Calculated properties

ωB97M-V//PBE0-D3(BJ) predicts that the gas-phase reaction VMe4 + NH3 → VMe3(NH2) + CH4 (remark: not checked against measurements) has a reaction enthalpy ΔHr at T = 298 K of -109.7 kJ/mol, a Gibbs energy change on reaction at 298 K and 1 bar of -109 kJ/mol, a Gibbs energy change on reaction at 500 K and 1 bar of -109 kJ/mol and a Gibbs energy change on reaction at 700 K and 1 bar of -109 kJ/mol.
ωB97M-V//PBE0-D3(BJ) in PySCF predicts that the gas-phase reaction Cu(NEtMe) → Cu(NHMe) + C2H4 (remark: not checked against measurements) has a reaction enthalpy ΔHr at T = 298 K of 82.8 kJ/mol.
PBE0-D3(BJ) predicts that the gas-phase reaction Al(N(CH3)2)2(dmap) → Al(CH3N(CH3)CH2CH(CH2)O)(N(CH3)2) + HN(CH3)2 (dmap: 1-dimethylamino-2-propoxide) (remark: not checked against measurements) has a reaction enthalpy ΔrH at T = 298 K of 201.7 kJ/mol and an entropy of reaction at 298 K and 1 bar of 173 J/(mol K).
ωB97M(2)//PBE0-D3(BJ) gives the gas-phase reaction NiI2 + SiH4 → NiHI + SiH3I (remark: not checked against measurements) a reaction enthalpy ΔHr at T = 298 K of 103.6 kJ/mol.
RPBE//PBE0-D3(BJ) gives the gas-phase reaction Ru(acac)3 → Ru(acac)2(CH3) + CH3C(O)CHCO (acac: acetylacetonate) (remark: not checked against measurements) a reaction enthalpy ΔrH at T = 298 K of 158.8 kJ/mol.
PBE0-D3(BJ) gives the gas-phase reaction Co(hfac)2 + H2O → Co(OH)(hfac) + Hhfac (hfac: hexafluoroacetylacetonato) (remark: not checked against measurements) a reaction enthalpy ΔHr at T = 298 K of 134.9 kJ/mol and an entropy of reaction at 298 K and 1 bar of 69 J/(mol K).
ωB97M(2)//PBE0-D3(BJ) predicts that the gas-phase reaction PH2Et → PH + C2H6 (remark: not checked against measurements) has a reaction enthalpy ΔHr at T = 298 K of 194.0 kJ/mol.
r2SCAN-D4//ωB97X-D3(BJ) gives the gas-phase reaction Zr(N(CH3)2)4 + SiH3NHSiH3 → Zr(N(SiH3)2)(N(CH3)2)3 + HN(CH3)2 (second reactant: a molecular model of an imide bridge; surface modeled: silicon nitride) (remark: not checked against measurements) an enthalpy change of the reaction at 298 K of -29.8 kJ/mol.
CCSD(T)//PBE0-D3(BJ) gives the gas-phase reaction SnMe3(NEtMe) → SnMe3(NHMe) + C2H4 (remark: not checked against measurements) a reaction enthalpy ΔHr at T = 298 K of 76.7 kJ/mol.
CCSD(T)//PBE0-D3(BJ) predicts that the gas-phase reaction InMe2(NHiPr) → InMe2(NH2) + propene (remark: not checked against measurements) has a reaction enthalpy ΔHr at T = 298 K of 64.1 kJ/mol.
PBE0-D3(BJ) predicts that the gas-phase reaction Mo(OEt)6 + H2O → Mo(OH)(OEt)5 + EtOH (remark: not checked against measurements) has a reaction enthalpy ΔHr at T = 298 K of 20.7 kJ/mol and an entropy of reaction at 298 K and 1 bar of 43 J/(mol K).
CCSD(T)//PBE0-D3(BJ) gives the gas-phase reaction MoO2(Me-amd)2 + NH3 → MoO2(NH2)(Me-amd) + HMe-amd (Me-amd: N,N'-dimethylacetamidinato) (remark: not checked against measurements) a reaction enthalpy ΔHr at T = 298 K of 56.7 kJ/mol.
r2SCAN-D4//PBE0-D3(BJ) predicts that the gas-phase reaction Ti(NEtMe)4 + NH3 → Ti(NH2)(NEtMe)3 + HNEtMe (remark: not checked against measurements) has a reaction enthalpy ΔHr at T = 298 K of 9.3 kJ/mol.
CCSD(T)//PBE0-D3(BJ) gives the gas-phase reaction SeH(OEt) → Se + EtOH (remark: not checked against measurements) a reaction enthalpy ΔHr at T = 298 K of 89.8 kJ/mol.
ωB97M-V//ωB97X-D3(BJ) gives the gas-phase reaction Al(CH3CH(CH3)O)(CH3)2 + Si(OOH)(OSiH3)3 → Al(OOSi(OSiH3)3)(CH3CH(CH3)O)(CH3) + CH4 (second reactant: a molecular model of a hydroperoxide; surface modeled: silica) (remark: not checked against measurements; the new group bends back onto the metal, which a surface may not allow) an enthalpy change of the reaction at 298 K of -193.1 kJ/mol, a Gibbs free energy of the products relative to the reactants at 100 °C and 1 bar of -151.9 kJ/mol, a Gibbs free energy of the products relative to the reactants at 200 °C and 1 bar of -141.2 kJ/mol, a Gibbs free energy of the products relative to the reactants at 300 °C and 1 bar of -130.6 kJ/mol and a Gibbs free energy of the products relative to the reactants at 400 °C and 1 bar of -120.1 kJ/mol.
PBE0-D3(BJ) predicts that the gas-phase reaction WOBr2 → WBr2 + O (remark: not checked against measurements; a ground state's spin is unsure) has a reaction enthalpy ΔrH at T = 298 K of 715.3 kJ/mol and an entropy of reaction at 298 K and 1 bar of 138 J/(mol K).
CCSD(T)//PBE0-D3(BJ) predicts that the gas-phase reaction Al(C2H5)2Br → Al(C2H5) + CH3CH2Br (remark: not checked against measurements) has a reaction enthalpy ΔrH at T = 298 K of 313.5 kJ/mol.
PW6B95-D3(BJ)//ωB97X-D3(BJ) predicts that the gas-phase conversion of Al(N(CH3)2)3 to Al(N(CH3)2)2(SiH3) by SiH4 with elimination of HN(CH3)2 (remark: not checked against measurements) has an enthalpy change of the reaction at 298 K of 71.4 kJ/mol.
PBE0-D3(BJ) predicts that the gas-phase reaction Ru(EtCp)Et(CO)2 + H2 → Ru(EtCp)H(CO)2 + C2H6 (remark: not checked against measurements) has a reaction enthalpy ΔHr at T = 298 K of -85.3 kJ/mol and an entropy of reaction at 298 K and 1 bar of 41 J/(mol K).
optB88-vdW//PBE0-D3(BJ) gives the gas-phase reaction Al(N(CH3)2)(C2H5)2 → Al(N(CH3)2)(C2H5)(CH2) + CH3 (remark: not checked against measurements) a reaction enthalpy ΔrH at T = 298 K of 327.9 kJ/mol.
rev-vdW-DF2//PBE0-D3(BJ) gives the gas-phase reaction Al(CH3CH(CH3)O)(N(CH3)2)2 → AlH(CH3CH(CH3)O)(N(CH3)2) + CH3NCH2 (remark: not checked against measurements) a reaction enthalpy ΔrH at T = 298 K of 149.6 kJ/mol.
CCSD(T)//PBE0-D3(BJ) gives the gas-phase reaction Pd(dmap)2 + H2O → Pd(OH)(dmap) + Hdmap (dmap: 1-dimethylamino-2-propoxo) (remark: not checked against measurements) a reaction enthalpy ΔHr at T = 298 K of 192.4 kJ/mol.
PBE0-D3(BJ) predicts that the gas-phase reaction Al(CH3CH(CH2)CH3)2(N(CH3)2) → Al(CH3CH(CH2)CH3)(N(CH3)2) + CH3CH(CH2)CH3 (remark: not checked against measurements) has a reaction enthalpy ΔrH at T = 298 K of 314.2 kJ/mol and an entropy of reaction at 298 K and 1 bar of 201 J/(mol K).
CCSD(T)//PBE0-D3(BJ) predicts that the gas-phase reaction CH3CH2OH → C2H4 + H2O (remark: not checked against measurements) has a reaction enthalpy ΔrH at T = 298 K of 45.1 kJ/mol.